We ran SevenNet-0 (machine-learned potential) on Ti3Cu2NiGaAl2 (Amm2, no. 38) (remark: doubtful: it relaxed to a cell whose proportions differ from the given one's by over 8%) and found that its Hill shear modulus is 29.24 GPa, its Young's modulus (Voigt–Reuss–Hill average) is 81.43 GPa, its ν (Hill average) is 0.392, its longitudinal acoustic velocity (polycrystalline average) is 5.325 km/s, its transverse wave speed c_T in a polycrystalline solid is 2.242 km/s and its θ_D^el is 310.5 K.
We ran PET-OMat-S (machine-learned potential) on ordered Mg0.5Cd0.5SiSb0.5P1.5 (P1, no. 1) and found that its Hill shear modulus is 31.10 GPa, its Young's modulus (Voigt–Reuss–Hill average) is 80.05 GPa, its ω_max(Γ) of the simulation cell is 452.6 cm^-1, its mixing energy relative to MgCdSi2P4 and MgCdSi2Sb4 in the I-4 structure is 27.77 meV per atom, its ν (Hill average) is 0.287 and its longitudinal acoustic velocity (polycrystalline average) is 5.373 km/s.
When barium hexafluorosilicate (BaSiF6) (Fm-3m, no. 225) is calculated with vdW-DF-cx, the Hill shear modulus is 16.40 GPa, the Young's modulus (Voigt–Reuss–Hill average) is 44.40 GPa, the C11 is 129.4 GPa, the C12 is 10.99 GPa and the C44 is 4.17 GPa.
When NbNiCd (F-43m, no. 216) is calculated with MACE-MPA-0 (machine-learned potential), the Hill shear modulus is 39.85 GPa, the Young's modulus (Voigt–Reuss–Hill average) is 109.0 GPa, the C11 is 217.5 GPa, the C12 is 98.40 GPa, the C44 is 30.30 GPa and the ν (Hill average) is 0.368.
We ran GGA-PBEsol on ordered In0.5Ga0.5AlO3 (R3m, no. 160) and found that its Hill shear modulus is 81.96 GPa, its Young's modulus (Voigt–Reuss–Hill average) is 216.7 GPa, its C11 is 309.1 GPa, its C12 is 197.5 GPa and its C13 is 119.3 GPa.
We ran MACE-MPA-0 (machine-learned potential) on ordered Hg0.75Zn0.25Se0.25Te0.75 (Cm, no. 8) and found that its Hill shear modulus is 14.91 GPa, its Young's modulus (Voigt–Reuss–Hill average) is 39.47 GPa, its ν (Hill average) is 0.324, its longitudinal acoustic velocity (polycrystalline average) is 2.865 km/s, its transverse wave speed c_T in a polycrystalline solid is 1.462 km/s and its θ_D^el is 151.1 K.
We ran GGA-PBEsol on AgInGeTe3S (P1, no. 1) and found that its Hill shear modulus is 13.21 GPa, its Young's modulus (Voigt–Reuss–Hill average) is 33.92 GPa, its ω_max(Γ) of the simulation cell is 332.8 cm^-1, its mixing energy relative to AgInGeS4 and AgInGeTe4 in the I-4 structure is 10.90 meV per atom, its ν (Hill average) is 0.284 and its longitudinal acoustic velocity (polycrystalline average) is 2.810 km/s.
We ran Stillinger-Weber (force field) on Cd6S5Se (P31m) and found that its Hill shear modulus is 39.73 GPa, its Young's modulus (Voigt–Reuss–Hill average) is 97.57 GPa, its C11 is 114.8 GPa, its C12 is 34.44 GPa, its C13 is 30.04 GPa and its C33 is 119.2 GPa.
When Zn3Al2 (I4/mmm, no. 139) is calculated with PET-OMAD-S (machine-learned potential), the Hill shear modulus is 20.88 GPa, the Young's modulus (Voigt–Reuss–Hill average) is 57.80 GPa, the C11 is 114.3 GPa, the C12 is 82.99 GPa, the C13 is 52.82 GPa and the C33 is 141.4 GPa.
When KIrSe2 (R3m, no. 160) is calculated with PET-OMat-S (machine-learned potential), the Hill shear modulus is 30.26 GPa, the Young's modulus (Voigt–Reuss–Hill average) is 76.49 GPa, the C11 is 123.9 GPa, the C12 is 39.38 GPa, the C13 is 27.89 GPa and the C33 is 69.84 GPa.
We ran SevenNet-l3i5 (machine-learned potential) on CaLa2TiO6 (R3) and found that its Hill shear modulus is 51.24 GPa, its Young's modulus (Voigt–Reuss–Hill average) is 131.1 GPa, its C11 is 226.5 GPa, its C12 is 105.8 GPa, its C13 is 62.21 GPa and its C33 is 93.99 GPa.
We ran MACE-MPA-0 (machine-learned potential) on NaAgS (P-6m2, no. 187) and found that its Hill shear modulus is 4.85 GPa, its Young's modulus (Voigt–Reuss–Hill average) is 13.91 GPa, its C11 is 74.31 GPa, its C12 is 73.29 GPa, its C13 is 10.22 GPa and its C33 is 38.35 GPa.
We ran GGA-PBEsol on calcite-type indium borate and found that its Hill shear modulus is 71.81 GPa, its Young's modulus (Voigt–Reuss–Hill average) is 188.3 GPa, its C11 is 319.5 GPa, its C12 is 139.5 GPa, its C13 is 114.4 GPa and its C33 is 185.2 GPa.
When ordered Mo0.5W0.5Pt4 (P4/m, no. 83) is calculated with EAM (force field), the Hill shear modulus is 43.13 GPa, the Young's modulus (Voigt–Reuss–Hill average) is 121.8 GPa, the ω_max(Γ) of the simulation cell is 169.0 cm^-1, the mixing energy relative to MoPt4 and WPt4 in the I4/m structure is -0.462 meV per atom, the ν (Hill average) is 0.412 and the longitudinal acoustic velocity (polycrystalline average) is 3.819 km/s.
When Zr2AuCu (Cmmm) is calculated with PET-OMat-S (machine-learned potential), the Hill shear modulus is 36.11 GPa, the Young's modulus (Voigt–Reuss–Hill average) is 98.25 GPa, the ν (Hill average) is 0.360, the longitudinal acoustic velocity (polycrystalline average) is 4.107 km/s, the transverse wave speed c_T in a polycrystalline solid is 1.919 km/s and the θ_D^el is 242.1 K.
When Zr6ZnAg (Pm-3, no. 200) is calculated with MACE-MPA-0 (machine-learned potential), the Hill shear modulus is 38.06 GPa, the Young's modulus (Voigt–Reuss–Hill average) is 100.4 GPa, the C11 is 157.6 GPa, the C12 is 59.63 GPa, the C44 is 32.13 GPa and the ν (Hill average) is 0.319.
When Sn7Pb (P-43m, no. 215) is calculated with PET-MAD-S 1.6 (machine-learned potential), the Hill shear modulus is 17.73 GPa, the Young's modulus (Voigt–Reuss–Hill average) is 45.93 GPa, the ω_max(Γ) of the simulation cell is 176.4 cm^-1, the ΔH_mix from the Fd-3m end members Sn and Pb is 10.57 meV per atom, the ν (Hill average) is 0.295 and the longitudinal acoustic velocity (polycrystalline average) is 3.209 km/s.
When Ru4CoNi5 (P2/m) is calculated with r²SCAN (remark: doubtful), the Hill shear modulus is 120.7 GPa, the Young's modulus (Voigt–Reuss–Hill average) is 311.1 GPa, the ω_max(Γ) of the simulation cell is 279.3 cm^-1, the mixing energy relative to Ru2Co3 and Ru2Ni3 in the R-3m structure is -2.737 meV per atom, the ν (Hill average) is 0.288 and the longitudinal acoustic velocity (polycrystalline average) is 6.244 km/s.
When NaGaP2Se3S3 (P1) is calculated with PET-OMat-S+D3(BJ) (machine-learned potential), the Hill shear modulus is 14.13 GPa, the Young's modulus (Voigt–Reuss–Hill average) is 35.86 GPa and the ν (Hill average) is 0.269.
We ran PET-OMat-S (machine-learned potential) on SrSe3 (P-421m, no. 113) and found that its Hill shear modulus is 18.88 GPa, its Young's modulus (Voigt–Reuss–Hill average) is 47.58 GPa, its C11 is 55.99 GPa, its C12 is 36.77 GPa, its C13 is 15.36 GPa and its C33 is 54.49 GPa.
We ran PET-OMAD-S (machine-learned potential) on tetragonal scheelite BiVO4 (I41/a) and found that its Hill shear modulus is 48.10 GPa, its Young's modulus (Voigt–Reuss–Hill average) is 128.6 GPa, its C11 is 199.6 GPa, its C12 is 116.2 GPa, its C13 is 93.48 GPa and its C33 is 178.8 GPa.
When Sr4PtAu (P4/mmm, no. 123) is calculated with PET-OMat-S (machine-learned potential), the Hill shear modulus is 12.25 GPa, the Young's modulus (Voigt–Reuss–Hill average) is 32.44 GPa, the C11 is 46.08 GPa, the C12 is 33.35 GPa, the C13 is 13.02 GPa and the C33 is 65.78 GPa.
We ran PET-MAD-S 1.6 (machine-learned potential) on ordered In0.75Ga0.25Sb (P-43m, no. 215) and found that its Hill shear modulus is 21.95 GPa, its Young's modulus (Voigt–Reuss–Hill average) is 56.41 GPa, its C11 is 62.99 GPa, its C12 is 34.01 GPa, its C44 is 29.01 GPa and its ν (Hill average) is 0.285.
We ran EAM (force field) on TaPt3 (P4/mmm, no. 123) (remark: doubtful: it relaxed to a cell whose proportions differ from the given one's by over 8%) and found that its Hill shear modulus is 29.03 GPa, its Young's modulus (Voigt–Reuss–Hill average) is 83.11 GPa, its C11 is 349.8 GPa, its C12 is 149.0 GPa, its C13 is 188.4 GPa and its C33 is 189.4 GPa.
When Ga3AlSbP3 (Pm) is calculated with MACE-MPA-0 (machine-learned potential), the Hill shear modulus is 35.64 GPa, the Young's modulus (Voigt–Reuss–Hill average) is 91.98 GPa, the ν (Hill average) is 0.290, the Vickers hardness H_V from an empirical formula is 5.381 GPa, the longitudinal acoustic velocity (polycrystalline average) is 5.450 km/s and the transverse wave speed c_T in a polycrystalline solid is 2.962 km/s.
When CdPbPAs (I212121) is calculated with r²SCAN, the Hill shear modulus is 23.37 GPa, the Young's modulus (Voigt–Reuss–Hill average) is 61.02 GPa, the ν (Hill average) is 0.305, the longitudinal acoustic velocity (polycrystalline average) is 3.669 km/s, the transverse wave speed c_T in a polycrystalline solid is 1.942 km/s and the θ_D^el is 211.6 K.
When RbCdYBr3Cl3 (P1, no. 1) is calculated with GGA-PBEsol, the Hill shear modulus is 4.88 GPa, the Young's modulus (Voigt–Reuss–Hill average) is 13.02 GPa, the ω_max(Γ) of the simulation cell is 256.8 cm^-1, the mixing energy relative to RbCdYBr6 and RbCdYCl6 in the P312 structure is -0.979 meV per atom, the ν (Hill average) is 0.333 and the longitudinal acoustic velocity (polycrystalline average) is 2.396 km/s.
When Zr3C (Immm, no. 71) is calculated with MACE-MPA-0 (machine-learned potential), the Hill shear modulus is 39.98 GPa, the Young's modulus (Voigt–Reuss–Hill average) is 106.2 GPa, the ν (Hill average) is 0.328, the longitudinal acoustic velocity (polycrystalline average) is 5.003 km/s, the transverse wave speed c_T in a polycrystalline solid is 2.529 km/s and the θ_D^el is 316.5 K.
We ran PET-OMAD-S (machine-learned potential) on ordered Cd0.75Hg0.25S0.75Te0.25 (R3m, no. 160) and found that its Hill shear modulus is 15.31 GPa, its Young's modulus (Voigt–Reuss–Hill average) is 41.89 GPa, its C11 is 78.38 GPa, its C12 is 42.65 GPa, its C13 is 37.85 GPa and its C33 is 82.21 GPa.
When IrAsTe (Pmn21) is calculated with SevenNet-0 (machine-learned potential), the Hill shear modulus is 28.42 GPa, the Young's modulus (Voigt–Reuss–Hill average) is 78.76 GPa, the ν (Hill average) is 0.385, the longitudinal acoustic velocity (polycrystalline average) is 3.842 km/s, the transverse wave speed c_T in a polycrystalline solid is 1.659 km/s and the θ_D^el is 201.8 K.
When BaIrGa2 (R-3m) is calculated with PET-OMat-S (machine-learned potential), the Hill shear modulus is 23.59 GPa, the Young's modulus (Voigt–Reuss–Hill average) is 62.81 GPa, the C11 is 132.5 GPa, the C12 is 71.59 GPa, the C13 is 24.26 GPa and the C33 is 85.57 GPa.
When double perovskite barium magnesium tungstate is calculated with r²SCAN, the Hill shear modulus is 82.81 GPa, the Young's modulus (Voigt–Reuss–Hill average) is 206.7 GPa, the C11 is 219.5 GPa, the C12 is 95.25 GPa, the C44 is 100.4 GPa and the ν (Hill average) is 0.248.